Simulation summary

In experiments on Sb2S3 (Pnma), the smallest direct gap is 1.72 eV (single crystal, optical absorption). We ran r2SCAN+D3(BJ)-ATM+SOC on Sb2S3 (P21/c) and found that its calculated Eg^dir is 1.839 eV.
We ran vdW-DF3-opt2 on SrMg2In (F-43m) and found that its formation energy from the elements is -0.21 eV atom⁻¹.
We ran PBEsol+D3(BJ) on MgCd3Zn3Te7 (R3m) (remark: doubtful: it includes the strain energy of another functional's geometry) and found that its formation energy from the elements is -0.20 eV atom⁻¹.
When D022 VPd3 (I4/mmm) (biaxially strained by +2% in the (001) plane, cell otherwise fixed) is calculated with DFT (r2SCAN), the near-Fermi-level density of states (DOS, window half-width ≈ 0.2 eV) is 0.929 states/eV per atom, the average Fermi velocity is 3.096 10⁵ m/s, the spin polarisation in the vicinity of the Fermi level is 35.91 %, the largest atomic spin magnetic moment is 1.850 Bohr magnetons, the energy difference ΔE with respect to the unstrained lattice is 11.84 meV per atom and the mean in-plane stress (negative in compression) is 6.055 GPa.
We ran DFT (PBEsol) on Cd2GaPN4 (Pmn2_1) (at the lattice parameters of Cd2InPN4) and found that its lowest optical-branch frequency at the BZ center (negative for an imaginary mode) is 78.08 cm-1.
When RbAuSeTe2 (C2/c) is calculated with DFT (PBEsol), the electron effective mass m* is 0.20 m₀.
When MnFe2Pb3 (Cmmm) is calculated with HSE03, the near-Fermi-level density of states (DOS, window half-width ≈ 0.2 eV) is 0.373 states/eV per atom, the spin polarisation in the vicinity of the Fermi level is -14.45 % and the largest atomic spin magnetic moment is 4.141 Bohr magnetons.
We ran r2SCAN+D3(BJ) on ScBiO2I2 (P4mm) and found that its ρ_calc is 6.570 g cm⁻³, its average distance from each atom to its closest neighbor is 2.554 Å, its unit-cell edge length a is 3.838 Å, its c-axis lattice parameter is 9.262 Å and its average nearest-neighbor distance at the 4-coordinate Sc site is 2.136 Å.
We ran OFR2 on Cu2P (Fm-3m) and found that its mean atomic volume is 13.4 Å^3/atom.
We ran r2SCAN+rVV10 on K2Ag2TiSe4 (C222) and found that its calculated band gap is 1.52 eV.
When IrPtAl2 (Pmmm) is calculated with r2SCAN+SOC, the formation energy from the elements is -0.97 eV atom⁻¹.
We ran DFT (r2SCAN) on ZnTiGa2 (P4/mmm) (at the lattice parameters of MgTiGa2) (remark: without LO-TO splitting) and found that its highest-frequency Γ mode without LO–TO splitting is 238 cm-1.
Experimentally, Mg2SiO4 (forsterite, Pnma) has a band gap of 7.8 eV. We ran DFT (r2SCAN) on dimagnesium silicate (Cmc2_1) and found that its calculated Eg^dir is 5.746 eV.
We ran DFT-LDA on CuGaZn (P4/nmm) and found that its mean atomic volume is 15.0 Å^3/atom.
When Sc3BiAs4O16 (P2) is calculated with DFT (PBEsol), the formation energy from the elements is -2.02 eV atom⁻¹.
When Ti2ZnN MAX phase (biaxially strained by +2% in the (0001) plane) is calculated with WC, the near-Fermi-level density of states (DOS, window half-width ≈ 0.2 eV) is 0.485 states/eV per atom.
When TaIrSi (F-43m) (biaxially strained by -0.75% in the (001) plane) is calculated with DD-r2SCANH, the calculated band gap is 1.24 eV.
We ran DFT (PBEsol) on Cu2CdSiS2Te2 (C2) ([001] axis strained uniaxially by -2%) and found that its mean atomic volume is 22.5 Å^3/atom.
When Ga4AlPAs4 (R3m) is calculated with DFT-LDA, the calculated band gap is 0.69 eV.
When Bi3SbS4Br4 (P1) is calculated with rVV10, the mean atomic volume is 28.5 Å^3/atom.
When In2Al2N3Sb (Pm) (biaxially strained by +1.5% in the (100) plane) is calculated with PET-OMat-S (machine-learned potential) (remark: without LO-TO splitting), the highest-frequency Γ mode without LO–TO splitting is 675 cm-1.
When Ti3N2O3 (Cmcm) is calculated with DFT (PBEsol), the mean atomic volume is 11.3 Å^3/atom.
We ran hybrid DFT (HSE06) on PdGe2 (Pnnm) and found that its near-Fermi-level density of states (DOS, window half-width ≈ 0.2 eV) is 0.293 states/eV per atom.
When Sr6SiGeO2 (Imm2) (pressurized to 2 GPa) is calculated with PET-OMAD-S (machine-learned potential), the lowest optical-branch frequency at the BZ center (negative for an imaginary mode) is 14.63 cm-1.